Calculated properties

## wurtzite BeO (space group P63mc), (10-10) surface, 9.3 Å film
LDA results
remark: doubtful: it includes the strain energy of another functional's geometry
surface energy: 2.1 J/m²

## manganese sulfide MnS2 (space group Fd-3m), chromium-on-manganese substitution (Cr_Mn), Cr doping level: 12.5%
PBE results
DOS near E_F (about ±0.4 eV): 0.393 states/eV per atom
total magnetization of the cell: 22.32 Bohr magnetons
largest local magnetic moment (spin contribution): 2.914 Bohr magnetons

## Rb2AgInCl6 double perovskite
revPBE+D3(BJ) results
calculated energy gap: 0.9 eV

## SnCSi6 (space group R3m), neutral C vacancy, 32-atom cell
vdW-DF-cx results
DOS near E_F (about ±0.4 eV): 0.217 states/eV per atom

## tantalum niobium nitride Ta2NbN3 (space group R32), neutral nitrogen vacancy (V_N), 24 atoms per supercell
LDA results
calculated E_LUMO − E_HOMO: 0.000 eV

## Ca2NH (space group P-3m1), (11-20) surface, 3.5 Å film
HSE06 results
ionisation energy: 1.9 eV

## AgCuAl2 (space group Imm2), (100) surface, 5.8 Å film
PET-MAD-S 1.6 (machine-learned potential) results
surface energy: 1.1 J/m²

## NiZnGaBi intermetallic (space group P3m1), (11-20) face, 8.1-Å-thick slab
RPBE results
workfunction: 3.8 eV

## Al4SbAs3 (space group P-43m), Sn substituting for Sb, 1 in 4
LDA results
remark: doubtful: it includes the strain energy of another functional's geometry
energy of substitution: 1.5 eV

## SnSi2Ge3 (space group P3m1), (11-20) surface, 8.1 Å film, hydrogen-capped
PBEsol results
ionisation energy: 4.5 eV

## hcp Al (space group P63/mmc)
PW91 results
DOS near E_F (about ±0.2 eV): 0.405 states/eV per atom
mean Fermi velocity ⟨v_F⟩: 15.24 10⁵ m/s

## Ga2SeS (space group P3m1)
HSE06 results
calculated largest spacing between adjacent energy levels near the Fermi level: 2.030 eV
calculated E_LUMO − E_HOMO: 2.030 eV

## Cd4Ca4As3PCl4 (space group P-6m2)
revPBE results
remark: doubtful: it includes the strain energy of another functional's geometry
ΔH_mix relative to CdCaAsCl (P-6m2) and CdCaPCl (P-6m2): 0.062 meV atom⁻¹

## BaSrF2I2 (space group R-3m), (11-20) surface, 6.4 Å film
PBEsol results
ionisation energy: 5.5 eV

## Zr2TaC2N(0 0 1) slab (space group I4/mmm), 13.7-Å-thick slab
PET-MAD-S 1.6 (machine-learned potential) results
surface energy: 1.9 J/m²

## Cs, (110)-oriented film, approximately 8 Å thick
PBEsol results
workfunction: 2.0 eV

## 1T-SnSe2 (space group P-3m1), atomically thin sheet, 3-layer-thick film
LDA results
ionisation energy: 6.1 eV

## hexagonal ReB2, selenium-on-boron substitution (Se_B), 1 of 16 replaced
PBEsol results
DOS near E_F (about ±0.4 eV): 0.158 states/eV per atom

## LaPd2Ge2 (space group I4/mmm), (100) surface, 6.6 Å film
WC results
DOS near E_F (about ±0.2 eV): 0.878 states/eV per atom

## TiS2 (space group P63/mmc), sheet, 4 layers
rev-vdW-DF2 results
ionisation energy: 6.4 eV

## NiAl3 intermetallic (space group R-3m), cadmium-on-aluminum substitution (Cd_Al) (3-fold site), Cd doping level: 16.7%
LDA results
DOS near E_F (about ±0.4 eV): 0.438 states/eV per atom

## LiZnN (space group F-43m), (110) surface, 8.6 Å film
PBEsol results
⟨d_NN⟩: 2.054 Å
z_max − z_min of the slab's atomic positions: 7.526 Å
closest atom–atom distance: 1.975 Å

## hafnium niobium carbide HfNbC2 (space group Pmmn)
SevenNet-l3i5 (machine-learned potential) results
formation energy from the elements: -0.8 eV atom⁻¹

## BC8 Ge
PBEsol results
length of lattice vector a: 6.948 Å
experiment: a = 6.932 Å (BC8, 298 K, metastable, recovered from high pressure, powder X-ray diffraction)